Calculated properties

According to r2SCAN+rVV10, amorphous Ta68Al16Zr16 oxide (remark: a learned potential made the glass) has an electronic dielectric constant of 4.19 and a static dielectric constant of 17.8.
According to r2SCAN+rVV10, amorphous SiBOxNy (Si:B = 76:24, O:N = 88:12) (remark: a learned potential made the glass; the cells have voids) has an electronic dielectric constant of 2.28 and a static dielectric constant of 4.00.
According to r2SCAN+rVV10, amorphous Si0.75Mg0.25O1.75 (remark: a learned potential made the glass) has an electronic dielectric constant of 2.32 and a static dielectric constant of 5.50.
According to r2SCAN+rVV10, amorphous Hf74Si26 oxynitride with 43% N (remark: a learned potential made the glass) has an electronic dielectric constant of 5.05 and a static dielectric constant of 18.6.
According to r2SCAN+rVV10, amorphous Sn0.38Zn0.36In0.26Ox (remark: a learned potential made the glass) has an electronic dielectric constant of 4.39 and a static dielectric constant of 16.1.
At the r2SCAN+rVV10 level, amorphous La0.7Al0.15Zr0.1Hf0.05O1.575 (remark: a learned potential made the glass) shows an electronic dielectric constant of 4.14 and a static dielectric constant of 26.5.
At the r2SCAN+rVV10 level, amorphous HfAlOxNy (Hf:Al = 59:41, O:N = 58:42) (remark: a learned potential made the glass) shows an electronic dielectric constant of 4.85 and a static dielectric constant of 17.7.
According to r2SCAN+rVV10, amorphous As49S22Sb16Se13 (remark: a learned potential made the glass) has an electronic dielectric constant of 10.9 and a static dielectric constant of 17.5.
At the r2SCAN+rVV10 level, amorphous Ti0.36Ge0.31Hf0.26La0.07O1.965 (remark: a learned potential made the glass) shows an electronic dielectric constant of 4.17 and a static dielectric constant of 18.5.
At the r2SCAN+rVV10 level, amorphous Al40Zn34In26 oxide (remark: a learned potential made the glass) shows an electronic dielectric constant of 3.61 and a static dielectric constant of 12.0.
At the r2SCAN+rVV10 level, amorphous Ge16Se54S30 (remark: a learned potential made the glass) shows an electronic dielectric constant of 5.56 and a static dielectric constant of 6.73.
According to r2SCAN+rVV10, amorphous As39S6Se55 (remark: a learned potential made the glass) has an electronic dielectric constant of 8.25 and a static dielectric constant of 12.1.
At the r2SCAN+rVV10 level, amorphous Ta0.59Y0.22Al0.19O2.09 (remark: a learned potential made the glass) shows an electronic dielectric constant of 3.98 and a static dielectric constant of 17.3.
According to r2SCAN+rVV10, amorphous Si0.63Al0.16B0.14Zr0.07O1.85 (remark: a learned potential made the glass) has an electronic dielectric constant of 2.28 and a static dielectric constant of 4.46.
At the r2SCAN+rVV10 level, amorphous Zn0.55Sn0.3Ga0.15O1.375 (remark: a learned potential made the glass) shows an electronic dielectric constant of 4.14 and a static dielectric constant of 14.6.
At the r2SCAN+rVV10 level, amorphous Ta54Lu35Al11 oxide (remark: a learned potential made the glass) shows an electronic dielectric constant of 4.08 and a static dielectric constant of 17.3.
According to r2SCAN+rVV10, amorphous Sn69In19Ga12 oxide (remark: a learned potential made the glass) has an electronic dielectric constant of 4.31 and a static dielectric constant of 15.6.
According to r2SCAN+rVV10, amorphous As49Ge19S32 (remark: a learned potential made the glass) has an electronic dielectric constant of 9.70 and a static dielectric constant of 13.1.
At the r2SCAN+rVV10 level, amorphous La49Si23Zr16Sc12 oxide (remark: a learned potential made the glass) shows an electronic dielectric constant of 3.84 and a static dielectric constant of 19.2.
At the r2SCAN+rVV10 level, amorphous Sb42Se35Te23 (remark: a learned potential made the glass) shows an electronic dielectric constant of 14.8 and a static dielectric constant of 38.2.
At the r2SCAN+rVV10 level, amorphous Ge28Sb5Se43Te24 (remark: a learned potential made the glass) shows an electronic dielectric constant of 9.48 and a static dielectric constant of 15.5.
According to r2SCAN+rVV10, amorphous Hf79Ti21 oxide (remark: a learned potential made the glass) has an electronic dielectric constant of 4.59 and a static dielectric constant of 21.2.
At the r2SCAN+rVV10 level, amorphous Zn50Ge28W17Al5 oxide (remark: a learned potential made the glass) shows an electronic dielectric constant of 3.50 and a static dielectric constant of 10.9.
According to r2SCAN+rVV10, amorphous La0.61Nb0.39O1.89 (remark: a learned potential made the glass) has an electronic dielectric constant of 4.34 and a static dielectric constant of 24.6.